We ran DFT (r2SCAN) on TiCo6P4 (P-6m2) and found that its unscreened Drude ħω_p is 1.63 eV, its lowest unscreened intraband plasma energy over electric-field directions is 1.45 eV, its energy of the lowest-lying plasmon is 21.86 eV, its absorptance averaged over the solar spectrum in the opaque limit is 47 %, its visible light transmission (VLT) through a 10 nm film is 18 % and its bandwidth of hyperbolic dispersion is 0.00 eV.